Computed values

DFT (LDA) run on Zr3Fe in P4/mmm finished: net magnetization = 0.2 Bohr magnetons per atom
vdW-DF-cx run on Ni3Cu in #123, (1 1 0) surface plane, 8.7 Å film finished: net magnetization = 0.5 Bohr magnetons per atom
DFT-r2SCAN run on Ta2VFe in P4/mmm, (110) surface, 4.3 Å film finished: net magnetization = 0.7 Bohr magnetons per atom
HISS run on MgV4S8 in #216, (0 0 1) surface plane, 14.6 Å film finished: net magnetization = 0.5 Bohr magnetons per atom